{"formula": "CsRbH2Se2", "sg": "Pm", "xc": "r²SCAN+SOC", "m_e* [m_0]": 0.37}